Simulation summary

bare Cu(111) substrate, ordered monolayer of the alkyne C8H6 (R-C≡CH → RCC* + ½ H2, R = phenyl), 3.64 molecules/nm², 1 per cell by optB88-vdW on rev-vdW-DF2 geometries (remark: not checked against measurements; noisy by about 0.05 eV) => surface work function prior to functionalisation 5.08 eV
bare Mo(110), ordered monolayer of the thiol C12H10S (R-SH → RS* + ½ H2, R = biphenyl-4-yl), 4.09 molecules per nm², 2 per cell by optB88-vdW on rev-vdW-DF2 geometries (remark: not checked against measurements; noisy by about 0.05 eV) => surface work function prior to functionalisation 4.85 eV
bare Au(111), ordered monolayer of the thiol C7H8S (R-SH → RS* + ½ H2, R = benzyl), 3.43 molecules per nm², 1 per cell by BEEF-vdW on rev-vdW-DF2 geometries (remark: not checked against measurements; without the herringbone reconstruction) => surface work function prior to functionalisation 5.35 eV
bare Ag(111) substrate, ordered monolayer of the thiol C18H38S (R-SH → RS* + ½ H2, R = octadecyl), 3.97 molecules/nm², 2 per cell by r2SCAN+rVV10 on rev-vdW-DF2 geometries (remark: not checked against measurements) => surface work function prior to functionalisation 4.56 eV
bare Ir(111) substrate, ordered monolayer of the phosphonic acid C12H27O3P (R-PO(OH)2 → RPO3H* + ½ H2, R = dodecyl), 3.93 molecules/nm², 1 per cell by r2SCAN+rVV10 on rev-vdW-DF2 geometries (remark: not checked against measurements) => surface work function prior to functionalisation 5.63 eV
uncoated TiN(100) substrate, ordered monolayer of the thiol C8H18S (R-SH → RS* + ½ H2, R = octyl), 3.2 molecules/nm², 2 per cell by optB88-vdW on rev-vdW-DF2 geometries (remark: not checked against measurements; noisy by about 0.05 eV) => surface work function prior to functionalisation 3.19 eV
bare W(110) substrate, ordered monolayer of the carboxylic acid C9H18O2 (R-COOH → RCOO* + ½ H2, R = octyl), 3.54 molecules/nm², 1 per cell by r2SCAN+rVV10 on rev-vdW-DF2 geometries (remark: not checked against measurements) => surface work function prior to functionalisation 5.02 eV
bare Ta(110) substrate, ordered monolayer of the carboxylic acid C19H38O2 (R-COOH → RCOO* + ½ H2, R = octadecyl), 5.21 molecules/nm², 2 per cell by optB88-vdW on rev-vdW-DF2 geometries (remark: not checked against measurements; noisy by about 0.05 eV) => surface work function prior to functionalisation 4.99 eV
bare Rh(111), ordered monolayer of the thiol C4H10S (R-SH → RS* + ½ H2, R = butyl), 4.02 molecules per nm², 1 per cell by optB88-vdW on rev-vdW-DF2 geometries (remark: not checked against measurements; noisy by about 0.05 eV) => surface work function prior to functionalisation 5.46 eV